When monoclinic AgAuF5 (space group P2/c) is calculated with DFT (r2SCAN), the heat of formation is -1.24 eV atom⁻¹.
When Tl2AuGaSe4 (space group I4/mcm) is calculated with r2SCAN+rVV10, the heat of formation is -0.46 eV atom⁻¹.
When orthorhombic Ca2FeAlO5 (space group Ima2) is calculated with DFT (r2SCAN), the heat of formation is -2.86 eV atom⁻¹. Experimentally, it has a formation enthalpy of -5080 kJ/mol for Ca4Al2Fe2O10 (298 K).
When cubic BaLaTi2O6 (space group Fm-3m) is calculated with DFT-PBE, the heat of formation is -3.15 eV atom⁻¹.
We ran DFT (r2SCAN) on hexagonal SrPtSi (space group P-6m2) and found that its heat of formation is -0.96 eV atom⁻¹.
We ran r2SCAN+rVV10 on cubic Ba4As3 (space group I-43d) and found that its heat of formation is -1.32 eV atom⁻¹.
When trigonal CaIr2P2 (space group P3_121) is calculated with DFT-PBE, the heat of formation is -0.91 eV atom⁻¹.
We ran DFT (r2SCAN) on orthorhombic Li2CuCrO4 (space group Imma) and found that its heat of formation is -1.86 eV atom⁻¹.